Q: What does ωB97M-V//ωB97X-D3(BJ) give for the gas-phase dissociation TiF3Cl⁺ → TiF3⁺ + Cl (remark: not checked against measurements)?
A: The E$_{diss}$ at 0 K is 1.31 eV.

Task: estimate the ωB97M-V//ωB97X-D3(BJ) result for the gas-phase dissociation SiMe2(tBu)⁺ → SiMe2 + tBu⁺ (remark: not checked against measurements; unsure, as CCSD(T) disagrees).
Answer: E$_{diss}$ at 0 K 2.86 eV

Q: What does ωB97M-V//ωB97X-D3(BJ) give for the gas-phase dissociation ZrCl3(NHMe)⁺ → ZrCl2(NHMe) + Cl⁺ (remark: not checked against measurements)?
A: The E$_{diss}$ at 0 K is 8.96 eV.

Q: What does ωB97M-V//ωB97X-D3(BJ) give for the gas-phase dissociation CF2BrCF2Br⁻ → CF2BrCF2⁻ (as loosely held pieces) + Br (parent molecule: 1,2-dibromotetrafluoroethane) (remark: not checked against measurements)?
A: The E$_{diss}$ at 0 K is 1.22 eV.

Task: estimate the ωB97M-V//ωB97X-D3(BJ) result for the gas-phase dissociation SbH2(vinyl)⁺ (rearranged) → SbH(vinyl)⁺ + H (remark: not checked against measurements).
Answer: E$_{diss}$ at 0 K 3.02 eV

Q: What does ωB97M-V//ωB97X-D3(BJ) give for the gas-phase dissociation Mo(NtBu)H⁻ → MoH + NtBu⁻ (remark: not checked against measurements; a ground state's spin is unsure)?
A: The E$_{diss}$ at 0 K is 4.61 eV.

Task: estimate the ωB97M-V//ωB97X-D3(BJ) result for the SiH(SH) + H⁺ dissociation channel of isolated SiH$_{2}$(SH)⁺ (remark: not checked against measurements).
Answer: E$_{diss}$ at 0 K 8.41 eV

Task: estimate the ωB97M-V//ωB97X-D3(BJ) result for the gas-phase dissociation AsH(OMe)⁺ → AsH⁺ + OCH3 (remark: not checked against measurements).
Answer: E$_{diss}$ at 0 K 4.28 eV

Task: estimate the ωB97M-V//ωB97X-D3(BJ) result for H⁻ formation from gas-phase SiH(NCO)⁻ by neutral loss of Si(NCO) (remark: not checked against measurements).
Answer: E$_{diss}$ at 0 K 3.47 eV

Q: What does ωB97M-V//ωB97X-D3(BJ) give for anion dissociation (SbHF⁻ → SbH⁻ + F, gas phase) (remark: not checked against measurements)?
A: The E$_{diss}$ at 0 K is 4.34 eV.

Q: What does ωB97M-V//ωB97X-D3(BJ) give for F⁻ formation from gas-phase OsF$_{2}$⁻ by neutral loss of OsF (remark: not checked against measurements; includes a large, rough spin-orbit shift)?
A: The E$_{diss}$ at 0 K is 4.24 eV.

Q: What does ωB97M-V//ωB97X-D3(BJ) give for the gas-phase dissociation AlMe2(GeH3)⁺ → AlMe(GeH3) + CH3⁺ (remark: not checked against measurements)?
A: The E$_{diss}$ at 0 K is 4.99 eV.

Q: What does ωB97M-V//ωB97X-D3(BJ) give for the gas-phase dissociation HfCp2H⁺ → HfCpH⁺ + Cp (remark: not checked against measurements)?
A: The E$_{diss}$ at 0 K is 5.45 eV.

Q: What does ωB97M-V//ωB97X-D3(BJ) give for the gas-phase dissociation B(OEt)⁻ (in loosely held pieces) → B + OEt⁻ (remark: not checked against measurements)?
A: The E$_{diss}$ at 0 K is 5.53 eV.

Task: estimate the ωB97M-V//ωB97X-D3(BJ) result for anion dissociation (Ti(O)H⁻ → TiH⁻ + O, gas phase) (remark: not checked against measurements).
Answer: E$_{diss}$ at 0 K 7.27 eV

Q: What does ωB97M-V//ωB97X-D3(BJ) give for the gas-phase dissociation AlMe(CF3)⁻ → AlMe + CF3⁻ (remark: not checked against measurements)?
A: The E$_{diss}$ at 0 K is 1.75 eV.